Crystal, Symmetry, System, Functional, Remark, Result, observed
rutile magnesium fluoride, No. 136, -3.6% biaxial strain in the (001) plane, DFT-PBEsol, -, "lowest optical phonon frequency at Γ (imaginary shown as negative) 41.18 cm⁻¹; relative permittivity εr (electronic contribution, averaged over directions) 2.058; direction-averaged n(0) 1.435; linear birefringence (e-ray index minus o-ray index) 0.021", "unstrained MgF2 (P42/mnm): refractive index = 1.39 (at 500 nm, wavelength approximate), size of the birefringence = 0.012 (single crystal, at 589.3 nm); unstrained MgF2 (rutile, P42/mnm): electronic permittivity = 1.91"
monoclinic indium monosulfide, No. 12, +0.5% biaxial strain in the (001) plane, PBE+D3(BJ), -, lowest optical phonon frequency at Γ (imaginary shown as negative) 51.27 cm⁻¹, -
trigonal Hg6S5Se, No. 156, -, PET-MAD-S 1.6 (machine-learned potential), -, lowest optical phonon frequency at Γ (imaginary shown as negative) 14.89 cm⁻¹, -
Mg3ZnSeTe3, R3m, -, PET-MAD-S 1.6 (machine-learned potential), -, lowest optical phonon frequency at Γ (imaginary shown as negative) 26.46 cm⁻¹, -
tetragonal KLaHf2O6, No. 121, -, MACE-MPA-0 (machine-learned potential), -, lowest optical phonon frequency at Γ (imaginary shown as negative) -97.41 cm⁻¹, -
orthorhombic hafnium germanate, No. 65, -, DFT (r2SCAN), -, lowest optical phonon frequency at Γ (imaginary shown as negative) 138.3 cm⁻¹, -
wurtzite indium antimonide, -, -1.5% biaxial strain in the (0001) plane, DFT-PBE, -, lowest optical phonon frequency at Γ (imaginary shown as negative) 29.37 cm⁻¹, -
trigonal ordered Cd0.5Hg0.5S0.5Se0.5, No. 156, +0.75% uniaxial strain along [11-20], DFT-PBE, -, lowest optical phonon frequency at Γ (imaginary shown as negative) 27.99 cm⁻¹, -
rhombohedral Au2Cl3, No. 167, -, SevenNet-l3i5 (machine-learned potential), -, lowest optical phonon frequency at Γ (imaginary shown as negative) -116.6 cm⁻¹, -
tetragonal Ti2TaCo3, No. 123, -, SevenNet-l3i5 (machine-learned potential), -, lowest optical phonon frequency at Γ (imaginary shown as negative) -28.75 cm⁻¹, -
tetragonal CsPbClBr2, No. 123, -, PBE+D3, -, lowest optical phonon frequency at Γ (imaginary shown as negative) -26.09 cm⁻¹, -
Ti, P6/mmm, -, MEAM (force field), -, lowest optical phonon frequency at Γ (imaginary shown as negative) 75.30 cm⁻¹, -
tetragonal Sr2Zn3As2O2, No. 139, -, DFT-PBEsol, -, lowest optical phonon frequency at Γ (imaginary shown as negative) 55.04 cm⁻¹, -
YSc, P-6m2, -, DFT-PBE, -, lowest optical phonon frequency at Γ (imaginary shown as negative) 111.6 cm⁻¹, -
CsCl-type ruthenium monosilicide, No. 221, +2% biaxial strain in the (001) plane, DFT-PBEsol, -, lowest optical phonon frequency at Γ (imaginary shown as negative) 213.6 cm⁻¹, -
orthorhombic TiCoNi2Al2, No. 38, -, EAM (force field), doubtful: it relaxed to a cell whose proportions differ from the given one's by over 8%, lowest optical phonon frequency at Γ (imaginary shown as negative) 148.1 cm⁻¹, -